compound & space group & system & functional & result \\
\hline
4H-SiC & P63mc & Ga on C's site, 4H polytype, hexagonal (h) C site, charge -1 & r²SCAN & Ga-Si bond length (3 nearest Si atoms) 2.13 Å; force constant k of the Ga–Si stretch (3 nearest Si atoms) 17.3 eV/Å²; distance between Ga and its 4th closest Si neighbour 2.15 Å; Ga–Si stretching force constant for the 4th nearest Si atom 15.6 eV/Å² \\
diamond cubic elemental silicon & Fd-3m, no. 227 & substitutional Ga (GaSi), charge state -1 & r²SCAN & Ga-Si bond length (4 nearest Si atoms) 2.38 Å; force constant k of the Ga–Si stretch (4 nearest Si atoms) 7.1 eV/Å² \\